formula & symmetry & case & functional & remark & substitution energy [eV] \\
\hline
GaAl5As6 & P3m1 & point defect In(Al) (site 4 of 5), 1 in every 15 substituted & vdW-DF & doubtful: it includes the strain energy of another functional's geometry & 0.88 \\
FeSi-type ruthenium monosilicide & P213 & point defect Ge(Si), 1 in every 16 substituted & MACE-MPA-0 (machine-learned potential) & - & 0.76 \\
TaMo3S6Te2 & P-6m2 & point defect Sb(Te), 1 in every 6 substituted & PET-OMAD-S (machine-learned potential) & doubtful: it includes the strain energy of another functional's geometry & 0.43 \\
Ti4Nb3Al9 & P4/mmm & point defect Mg(Ti) (site 3 of 3), 1 in every 8 substituted & PBEsol & - & 1.13 \\
LiBiCl6 & R-3 & Ni substituting for Li, 1 in 4 & PBEsol & - & 1.73 \\
Ga2Al2N3As & P3m1 & point defect Fe(Ga) (4-fold site), 1 in every 8 substituted & PBE & doubtful & 0.80 \\
Pd2Se3S & P21 & point defect Te(S), 1 in every 4 substituted & SCAN & doubtful: it includes the strain energy of another functional's geometry & 0.21 \\
W2S3Se & P3m1 & point defect As(Se), 1 in every 4 substituted & MACE-MPA-0 (machine-learned potential) & doubtful: it includes the strain energy of another functional's geometry & 1.03 \\
Ge2As2Te5 & P-3m1 & point defect Bi(Ge), 1 in every 8 substituted & LDA & - & 0.28 \\
scheelite hafnium germanate & - & point defect Zr(Hf), 1 in every 4 substituted & PET-OMat-S (machine-learned potential) & - & 0.31 \\
BaAlSi & P-6m2 & La substituting for Ba, 1 in 8 & PBEsol & - & -0.46 \\
GaAlO3 & R3c & point defect Sn(Ga), 1 in every 8 substituted & PBE+D3 & doubtful: it includes the strain energy of another functional's geometry & 2.87 \\
2H-MoS2 & P63/mmc & Sc substituting for Mo, under +0.75% of biaxial strain in the (0001) plane, 1 in 8 & PET-OMat-S+D3(BJ) (machine-learned potential) & - & 0.14 \\
moissanite-6H (silicon carbide) & - & point defect P(Si) (site 2 of 3), 1 in every 24 substituted & SevenNet-0 (machine-learned potential) & - & 0.95 \\
ZrMoS4 & P-6m2 & I substituting for S (next to 3 Zr), under -1.6% of biaxial strain in the (0001) plane, 1 in 16 & LDA & doubtful: it includes the strain energy of another functional's geometry & 0.21 \\
indium arsenide (InAs) & Pa-3 & point defect Zn(In), 1 in every 16 substituted & optB86b-vdW & doubtful: it includes the strain energy of another functional's geometry & 0.24 \\